Simulation summary

An ordered monolayer of the alkyne C20H38 (Ge-H* + R-C≡CH → Ge-CH=CHR*, R = octadecyl) on Ge(111), with one H on each top Ge atom was studied in BEEF-vdW on rev-vdW-DF2 geometries (remark: this kind of calculation missed its lab check), where its packing density with the lowest energy per molecule (out of 3.61 and 4.81) equals 4.81 molecules/nm².
A Si atom (bonded to 1 O at 1.68 Å and 3 Si at 2.32 to 2.36 Å; bonded to the added O; 1.0 Å into the Si from the interface) at a Si dangling bond (backed by three Si, a centre of the Pb family) with added OH (charge 0; 0.7 Å into the Si from the interface) in a stack of Si4O5N2 on Si(001) was studied in r2SCAN ΔSCF on HSE06 geometries (remark: atoms' shifts narrowly missed their lab check; one small model of the interface; the frozen core made Si's shifts 12% too large in test molecules), where its core-level Si 2p binding-energy shift (relative to the same atom without the defect) equals 0.67 eV.
Within r2SCAN+rVV10, a single N adatom on bare TiC(100) is found to have a distance to the nearest C atom (at its lowest site) of 1.21 Å, a height above the clean surface's outermost atom (at its lowest site) of 1.36 Å, a Bader charge (at its lowest site) of -1.40 e and a magnitude of its Hirshfeld spin moment (at its lowest site) of 0.00 μB.
Within r2SCAN+rVV10, the reaction AsH3(g) → AsH2* + H* (dissociative adsorption; AsH2 goes to the Ge atom and H to the P atom) at the two atoms of one dimer (bare Ge and bare P) on unpassivated, adsorbate-free Ge(001) surface, 2×1 (2.56 nm² cell) is found to have a zero-point correction to the transition-state energy (relative to the separated reactants) of -0.03 eV and a zero-point correction to the reaction energy (from the separated reactants to the product) of 0.07 eV.
Within DFT (PBEsol), B diffusion along the symmetric tilt grain boundary of hcp Ru with boundary plane (11-23) and tilt axis [1-100] (remark: the same calculation in r2SCAN missed its lab check) is found to have an energy of the substitutional B above the most stable state of B there of 1.42 eV and an energy of the interstitial B above the most stable state of B there of 0.00 eV.
antipolar orthorhombic HfO2 (Pbca) with 3.12% N substitution on the anion sublattice and 1.56% compensating vacancies on the O sublattice (clamped to the polar phase's (111) plane at 0% biaxial strain, in its own lowest orientation, Hf32O61N2 cell) was studied in HSE06 on r2SCAN+rVV10 geometries (remark: not checked against measurements), where its highest filled level relative to the polar Pca21 film's (aligned at the anions) equals 0.04 eV and its lowest empty level relative to the polar Pca21 film's (aligned at the anions) equals -0.01 eV.
An O atom (bonded to 2 In and 2 Zn at 2.00 to 2.35 Å) in amorphous multicomponent oxide with In, Ga and Zn cations in a mole ratio of 5:1:6 (defect-free, quenched sample 5) was studied in LAK on r2SCAN geometries (remark: such values missed their lab check; a learned potential made the glass), where its quadrupole coupling C_Q of ¹⁷O equals 3.57 MHz.
A Ti atom (in C7H13N2Ti; bonded to 2 N and 5 C, and to N of the surface) of the adsorbed product of the step N-Ti(C5H5)(NMe2)2* + NH3 → N-Ti(C5H5)(NH2)(NMe2)* + HNMe2 (earlier: TiCp(NMe2)3 binds at N-H and loses NMe2 as HNMe2) on TiN(111) with a complete NH monolayer at the would-be N positions (coverage 1.08 per nm²) was studied in r2SCAN ΔSCF on r2SCAN+rVV10 geometries (remark: its lab check passed, but had no case like this; an idealized termination; the product may have lower forms; less sure for a transition metal in a compound), where its core-level Ti 2p3/2 binding-energy shift (relative to the substrate's own line) equals 1.06 eV, its initial-state part of the Ti 2p3/2 shift (relative to the substrate's own line) equals 0.80 eV and its final-state (screening) part of the Ti 2p3/2 shift (relative to the substrate's own line) equals 0.26 eV.
Within r2SCAN+rVV10, antipolar o-ZrO2 (Pbca) with 6.25% of cation sites occupied by Ba and 12.5% by Ta (stress-free, one quasi-random Zr26Ta4Ba2O64 cell) is found to have a volume per cation site of 34.21 Å³.
Within PBE0-D3(BJ)//ωB97X-D3(BJ), gaseous CoCp(CO)(NMe3) (name: carbonyl(cyclopentadienyl)(trimethylamine)cobalt) (remark: a ground state's spin is unsure) is found to have an electronic energy of the singlet relative to the triplet of 0.20 eV.
The band of the Si-O stretch of OH bonded to Hf and Si (mixed with the torsion of OH bonded to Si; 2 modes per cell) at the reacting site after the step O-HfCl3* + H2O → O-HfCl2(OH)* + HCl (earlier: HfCl4 binds at O-H and loses Cl as HCl) on Q³ α-cristobalite SiO2(101) surface (4.9 SiOH nm⁻²) (1.6 nm² cell) was studied in r2SCAN+rVV10 (remark: such values missed their lab check in r2SCAN+rVV10; the product may have lower forms), where its harmonic wavenumber of the band's lowest mode equals 816 cm-1, its harmonic wavenumber of the band's highest mode equals 836 cm-1, its harmonic wavenumber (as seen by a field normal to the surface) equals 833 cm-1 and its harmonic wavenumber (as seen by a field parallel to the surface) equals 820 cm-1.
Substitutional antimony on the gallium site in CuAu-I ordered InGaAs2 (an ordered alloy, in its lowest form at each charge) was studied in HSE06 hybrid DFT (remark: a charge isn't stable at this strain; not checked against measurements), where its transition level above the valence band top at +2% biaxial strain in the (001) plane (+2/+1) equals 0.504 eV.
A Zr atom (bonded to 5 O at 2.01 to 2.19 Å and 1 Al at 3.15 Å; 2.1 Å from the defect's centre; 1.0 Å into the amorphous ZrO2 from the interface) at an O vacancy (charge 0; 0.1 Å into the amorphous Al2O3 from the interface) in a stack of amorphous ZrO2 film on amorphous Al2O3 was studied in HSE06 ΔSCF (remark: atoms' shifts narrowly missed their lab check; one small model of the interface), where its core-level Zr 3d binding-energy shift (relative to the same atom without the defect) equals -0.67 eV.
Cl_O in amorphous In-Zn oxide (In:Zn = 1:3) (at an O site originally bonded to Zn at 1.97 Å, Zn at 1.99 Å, Zn at 2.06 Å, In at 2.22 Å) was studied in HSE06 hybrid DFT (remark: a learned potential made the glass; not checked against measurements; one site in one model), where its Fermi level, counted upwards from the conduction band minimum, at which the ion takes two electrons and parts into a neutral O vacancy and a distant ion (charge +1) equals 0.97 eV.
Within optB88-vdW//rev-vdW-DF2, the reaction Si2H6* → SiH3SiH2* + H* on Ru/Si-terminated CsCl-type RuSi(110) precovered with 6.2 CO per nm² (0.97 nm² cell) (remark: not checked against measurements; an adsorbate has partly split; an adsorbed state may be short-lived; it may split as it lands) is found to have a reaction energy (each species adsorbed separately) of -0.84 eV.
GaMe3 adsorbed on GaN(10-10), with one F on each top Ga and one H on each top N (coverage 1.01 per nm², intact) was studied in r2SCAN+rVV10 (remark: at best metastable, as a reacted form is lower in r2SCAN+rVV10), where its deformation energy of the surface equals 0.05 eV, its deformation energy of the adsorbate equals 0.09 eV, its interaction energy of the deformed adsorbate and surface equals -1.01 eV and its nonlocal dispersion term of the adsorption energy equals -0.37 eV.